We ran r2SCAN+rVV10 on YBiO4 [P2/c] and found that its magnetic moment is 0.00 μB per atom. When cubic lanthanum(III) oxide [Ia-3] (start: r²SCAN) is calculated with G0W0 from r2SCAN, the least direct gap by G0W0 from r2SCAN is 5.65 eV and the excess of the least direct gap over the band gap by G0W0 from r2SCAN is 0.18 eV. Experiment gives La2O3 (C-form, Ia-3) an optical gap of 5.6 eV (film, onset of strong absorption, UV absorption edge). We ran G0W0 from r2SCAN (with r2SCAN's spin-orbit coupling added) on rutile hafnium dioxide [P4_2/mnm] and found that its calculated least direct gap by G0W0 with spin-orbit coupling is 6.23 eV and its calculated excess of the least direct gap over the band gap by G0W0 with spin-orbit coupling is 0.00 eV. When BiMg2SbO6 [R3] is calculated with r2SCAN, the formation energy is -2.06 eV per atom. When RaAs2O6 [C2] is calculated with r2SCAN+rVV10, the formation energy is -1.83 eV per atom. We ran HSE06 on molybdic oxide [R3c] and found that its calculated band gap is 3.82 eV. In the lab, MoO3 (Pnma) shows a band gap of 2.9 eV (direct). We ran PBEsol on Ta3Mo3N4 [Amm2] and found that its shear modulus is 186 GPa and its Young's modulus is 471 GPa. When YMgB4 [Cmmm] is calculated with r2SCAN, the bulk modulus is 161 GPa.